A sodium dopant on a zinc site paired with a sulfur dopant on an oxygen site in wurtzite ZnO (charge 0, spin 1/2, about C3v symmetry) was studied in PBEsol on HSE06 geometries (remark: this charge is never the stable one; not a gapped ground state in this method), where its sum of Na atomic spin populations equals 0.01 electrons, its sum of O atomic spin populations equals 0.55 electrons, its sum of S atomic spin populations equals 0.30 electrons and its sum of Zn atomic spin populations equals 0.14 electrons.